Q: What does vdW-DF-cx give for LiYAgP2 (P2/m, monoclinic)?
A: The N(E) within ~0.4 eV of EF is 0.333 states/eV per atom.

Q: What does GGA-PBEsol give for PdCuP (P-62m, hexagonal)?
A: The N(E) within ~0.4 eV of EF is 0.390 states/eV per atom.

Task: estimate the revPBE result for the Al_{Si} defect (site 2 of 2) in MoSiC2 (P3m1, trigonal) (1/8 substitution).
Answer: N(E) within ~0.4 eV of EF 0.422 states/eV per atom

Task: estimate the rev-vdW-DF2 result for ordered TiS0.5SeTe0.5 (P3m1, trigonal).
Answer: N(E) within ~0.4 eV of EF 0.622 states/eV per atom

Q: What does r²SCAN+rVV10 give for the neutral Fe_{Zr} defect in Zr2Fe (I4/mcm, tetragonal) (24-atom supercell)?
A: The N(E) within ~0.4 eV of EF is 1.004 states/eV per atom, the spin polarization near the Fermi level is -6.37 %, the net μ_spin per cell is 4.676 Bohr magnetons and the largest single-site spin moment (m_max) is 2.832 Bohr magnetons.

Q: What does vdW-DF2 give for the neutral B_{i} defect in Ti2HfCN2 (P3m1, trigonal) (24-atom supercell)?
A: The N(E) within ~0.4 eV of EF is 0.310 states/eV per atom.

Task: estimate the GGA-PBE result for B2 NiMn (Pm-3m).
Answer: N(E) within ~0.4 eV of EF 0.729 states/eV per atom, spin polarization near the Fermi level -42.63 % and largest single-site spin moment (m_max) 3.431 Bohr magnetons

Q: What does GGA-PBEsol give for HfNbO4 (P-4m2) (remark: doubtful)?
A: The N(E) within ~0.4 eV of EF is 0.517 states/eV per atom.

Q: What does r²SCAN give for Ag substituting for Pd in PdAu2In3 (Cmmm) (1 in 6)?
A: The N(E) within ~0.4 eV of EF is 0.329 states/eV per atom.

Task: estimate the PBEsol+D3 result for In2B2AsP3 (Fmm2, orthorhombic).
Answer: N(E) within ~0.4 eV of EF 0.078 states/eV per atom

Task: estimate the GGA-PBEsol result for the neutral V_{Cd} defect in Na2CdPb (F-43m, cubic) (32-atom supercell).
Answer: N(E) within ~0.4 eV of EF 0.248 states/eV per atom

Task: estimate the SCAN result for Hf4C3N (R-3m, rhombohedral).
Answer: N(E) within ~0.4 eV of EF 0.137 states/eV per atom

Task: estimate the PW91+U result for TaVC (P3m1, trigonal).
Answer: N(E) within ~0.4 eV of EF 0.436 states/eV per atom

Q: What does r²SCAN give for Ga3NPAs (P3m1, trigonal)?
A: The N(E) within ~0.4 eV of EF is 0.069 states/eV per atom.

Q: What does rSCAN give for rutile-type iridium oxide?
A: The N(E) within ~0.4 eV of EF is 0.478 states/eV per atom.

Task: estimate the r²SCAN+SOC result for LaNiC2 (Amm2).
Answer: N(E) within ~0.4 eV of EF 0.414 states/eV per atom

Q: What does GGA-PBEsol give for the neutral V_{Au} defect in PtAu (P4/mmm, tetragonal) (32-atom supercell) (remark: doubtful)?
A: The N(E) within ~0.4 eV of EF is 0.866 states/eV per atom.

Task: estimate the PBE+D3(BJ) result for the As_{Se} defect (site 3 of 3) in ordered HfSe1.5Te0.5 (P3m1, trigonal) (1/12 substitution).
Answer: N(E) within ~0.4 eV of EF 0.226 states/eV per atom

Q: What does GGA-PBE give for Co2Cu3 (R-3m)?
A: The N(E) within ~0.4 eV of EF is 0.858 states/eV per atom, the spin polarization near the Fermi level is -59.76 % and the largest single-site spin moment (m_max) is 1.664 Bohr magnetons.

Q: What does r²SCAN give for Zr3CN2 (P-1, triclinic)?
A: The N(E) within ~0.4 eV of EF is 0.273 states/eV per atom.

Task: estimate the GGA-PBE result for ordered Hf0.5Zr0.5VS4 (C2/m, monoclinic).
Answer: N(E) within ~0.4 eV of EF 0.491 states/eV per atom, spin polarization near the Fermi level 67.53 % and largest single-site spin moment (m_max) 0.963 Bohr magnetons

Task: estimate the rev-vdW-DF2 result for the Sb_{Se} defect (site 3 of 3) in ordered NbMoS2.5Se1.5 (P3m1, trigonal) (dopant: Sb, 11.1%).
Answer: N(E) within ~0.4 eV of EF 0.421 states/eV per atom

Task: estimate the GGA-PBEsol result for BaFe2Al9 (P6/mmm).
Answer: N(E) within ~0.4 eV of EF 0.588 states/eV per atom

Q: What does GGA-PBE give for the Bi_{Se} defect (site 2 of 4) in AgFeGa4Se8 (P1, triclinic) (1/16 substitution)?
A: The N(E) within ~0.4 eV of EF is 0.317 states/eV per atom, the spin polarization near the Fermi level is -28.64 %, the net μ_spin per cell is 8.628 Bohr magnetons and the largest single-site spin moment (m_max) is 3.250 Bohr magnetons.

Q: What does GGA-PBEsol give for a neutral Mn vacancy in MnRu3 (P63/mmc) (24-atom cell)?
A: The N(E) within ~0.4 eV of EF is 1.003 states/eV per atom and the spin polarization near the Fermi level is -2.34 %.

Task: estimate the GGA-PBEsol result for the neutral V_{Ta} defect in cubic tantalum carbide (32-atom supercell).
Answer: N(E) within ~0.4 eV of EF 0.295 states/eV per atom

Q: What does revTPSS give for PtPdTe2S2 (Pm, monoclinic)?
A: The N(E) within ~0.4 eV of EF is 0.346 states/eV per atom.

Task: estimate the GGA-PBE result for the Zn_{Al} defect (site 4 of 5) in TiMoAl10 (P312, trigonal) (1/30 substitution) (remark: doubtful).
Answer: N(E) within ~0.4 eV of EF 0.525 states/eV per atom

Q: What does GGA-PBEsol give for Ge7C (P3m1, trigonal) (remark: doubtful)?
A: The N(E) within ~0.4 eV of EF is 0.124 states/eV per atom.

Task: estimate the DFT-LDA result for gold (Fm-3m, cubic).
Answer: N(E) within ~0.4 eV of EF 0.315 states/eV per atom

Task: estimate the DFT-LDA result for the Cl_{C} defect in Nb2WCN2 (P3m1, trigonal) (1/4 substitution).
Answer: N(E) within ~0.4 eV of EF 0.230 states/eV per atom

Task: estimate the GGA-PBE result for Cs4Ba3Na5 (Amm2, orthorhombic).
Answer: N(E) within ~0.4 eV of EF 1.041 states/eV per atom